Computed values

| crystal | space group | theory | result |
|---|---|---|---|
| Cs2RbAu3 | P4/mmm | r²SCAN | average electron effective mass 0.27 m₀ |
| Ca5Pd2Ag2 | Cmce | r²SCAN | mean atomic volume 26 A^3/atom |
| Mg3Cu4Ga2 | C2/m | r²SCAN | CIELAB lightness L* 88; CIELAB a* 1; CIELAB b* (+ yellow, − blue) 14; C*ab 14 |
| MnNiPtZn | I-4m2 | r²SCAN | Mn 3d partial density of states at the Fermi level per eV per Mn atom 0.13; Ni 3d partial density of states at the Fermi level per eV per Ni atom 0.17; Pt 5d partial density of states at the Fermi level per eV per Pt atom 0.077; Zn 3d partial density of states at the Fermi level per eV per Zn atom 0.005 |
| Au5In2Al | Cm | r²SCAN | indium electric field gradient (Vzz) -7.48 ×10²¹ V/m²; (Vxx − Vyy)/Vzz at the In site 0.51; modulus of the indium nuclear quadrupole coupling e²Qq/h 140 MHz; highest nuclear quadrupole resonance frequency of indium 22.8 MHz; aluminum electric field gradient (Vzz) 2.47 ×10²¹ V/m²; (Vxx − Vyy)/Vzz at the Al site 0.84 |
| HfCu2Ga2 | P4/nmm | r²SCAN | ωp 5.06 eV; square root of the mean-square Fermi velocity 6.36 ×10⁵ m/s; ρ·λ 12.9 ×10⁻¹⁶ Ω m²; lowest Drude plasma frequency 4.72 eV; plasma frequency along the direction where it is highest 5.23 eV; resistivity × MFP along the best axis 12.2 ×10⁻¹⁶ Ω m² |
| MgPd2In2 | P-3m1 | r²SCAN | CIELAB lightness L* 71; CIELAB a* 0.00; CIELAB b* (+ yellow, − blue) -9; C*ab 9 |
| Sc5Cu4Ga | P4/mmm | r²SCAN | modulus of rigidity (G) 44.5 GPa; Young's modulus 115 GPa; Poisson coefficient 0.30; calculated density 5.27 g/cm³; incompressibility K 94.0 GPa; elastic anisotropy index Aᵁ 0.53 |
| Ba2Zn2SnSi | P-6m2 | r²SCAN | average interband ε₂ between 800 and 2500 nm 14 |
| KTaWO6 | Ima2 | r²SCAN | average electron effective mass 1.70 m₀ |
| La3Au4Sn2 | C2/m | r²SCAN | La 5d partial density of states at the Fermi level per eV per La atom 0.37; La 4f partial density of states at the Fermi level per eV per La atom 0.065; Au 5d partial density of states at the Fermi level per eV per Au atom 0.043; Sn 5s partial density of states at the Fermi level per eV per Sn atom 0.010; Sn 5p partial density of states at the Fermi level per eV per Sn atom 0.27 |
| Y2CuO4 | Cmce | r²SCAN | Bader volume averaged over Y sites 12.2 Å^3; Bader volume averaged over Cu sites 11.8 Å^3; Bader volume averaged over O sites 12.8 Å^3 |
| Al2AsS4 | P4/nnc | r²SCAN | first-order pressure coefficient of the electronic gap 75.0 meV/GPa; calculated slope of Eg versus the natural logarithm of volume -2.12 eV; calculated aV (lowest direct gap) -2.12 eV; incompressibility K 28.3 GPa |
| Li3AmBr6 | C2 | r2SCAN+rVV10 | electron density-of-states effective mass 7.6 m₀; effective density of states for electrons at T = 300 K 5.3e+20 cm^-3; spacing of the two lowest conduction bands in the spin channel of the CBM 3.24 eV; separation between Ec↑ and Ec↓ 2.64 eV; hole eff. mass 4.0 m₀; density-of-states mass md* for holes 2.7 m₀ |
| SrCr3O(PO4)3 | P21/m | HSE | calculated bandgap 2.9 eV |
| NiCrF6 | R-3 | r2SCAN+U | B/G 0.97; longitudinal wave speed cL 4.68 km s⁻¹; transverse speed of sound 3.09 km s⁻¹; mean sound speed 3.38 km s⁻¹; Debye temperature 443 K; minimum lattice thermal conductivity κ_min 1.2 W/(m·K) |
| PdTi5S10 | P-1 | r²SCAN | elastic tensor component C44 37.7 GPa; elastic tensor component C55 48.1 GPa; elastic tensor component C66 28.4 GPa; elastic tensor component C14 5.4 GPa; elastic tensor component C15 -1.3 GPa; elastic tensor component C16 2.2 GPa |
| LaSc2Zn | Immm | r²SCAN | largest on-site spin moment (sphere-integrated) 0.23 μB |
| Sc6SnSb2Se3 | C2/m | r²SCAN | optical absorption per unit volume of a small spherical particle in water between 400 and 700 nm 17 μm²/μm³; optical absorption per unit volume of a small spherical particle in water between 700 and 1350 nm 8.4 μm²/μm³ |
| La5AuGa4 | P4/mmm | r²SCAN | elastic tensor component C11 82.4 GPa; elastic tensor component C12 43.7 GPa; elastic tensor component C13 48.8 GPa; elastic tensor component C33 77.6 GPa; elastic tensor component C44 31.0 GPa; elastic tensor component C66 38.8 GPa |
| HgIn2PaBr6 | C2 | r2SCAN+rVV10 | Hg–In nearest-neighbor distance 2.72 Å; Pa–Br nearest-neighbor distance 2.76 Å |
| Sr6In2NF | Fm-3m | r2SCAN+rVV10 | Sr 4d partial density of states at the Fermi level per eV per Sr atom 0.28; In 5s partial density of states at the Fermi level per eV per In atom 0.010; In 5p partial density of states at the Fermi level per eV per In atom 0.76; N 2p partial density of states at the Fermi level per eV per N atom 0.009; F 2p partial density of states at the Fermi level per eV per F atom 0.003 |
| MgPd2F8 | C2/m | r²SCAN | mean atomic volume 12 A^3/atom |
| SrAl3Ge | I4mm | r²SCAN | E_f -0.3 eV per atom |
| PrScSi | I4/mmm | r²SCAN | Pr 5d partial density of states at the Fermi level per eV per Pr atom 0.51; Sc 3d partial density of states at the Fermi level per eV per Sc atom 0.78; Si 3p partial density of states at the Fermi level per eV per Si atom 0.10 |
| Ce2VWN6 | P21/c | r²SCAN | real part of the relative permittivity at 633 nm 8.3; absorptive part ε2 of the complex permittivity for 633 nm light 18 |
| Ta2FePdSn2 | I-42d | r²SCAN | 5d-projected electron count per Ta site in the occupied bands 3.9; normalized first moment of the occupied Ta 5d projected density of states about the VBM -2.10 eV; 3d-projected electron count per Fe site in the occupied bands 7.0; normalized first moment of the occupied Fe 3d projected density of states about the VBM -1.40 eV; 4d-projected electron count per Pd site in the occupied bands 9.1; normalized first moment of the occupied Pd 4d projected density of states about the VBM -4.44 eV |
| Ni5PtAl6 | Cmmm | r²SCAN | DOS at EF with SOC 0.38 per eV per atom; binding energy per atom relative to free atoms (SOC included) 4.85 eV per atom |
| BaCuO2 | P4/mmm | r2SCAN+U | mean atomic volume 15 A^3/atom |
| NaAuP2 | C2/c | r²SCAN | average Bader charge of Na 0.84 e; average Bader charge of Au -0.34 e; average Bader charge of P -0.25 e |
| BaAuP | P213 | r2SCAN+rVV10 | energy spacing of the two uppermost valence bands 0.00 eV |
| LaCuSn2 | Cmcm | r²SCAN | spectral extent of optical hyperbolicity 0.00 eV; average interband ε₂ between 800 and 2500 nm 38 |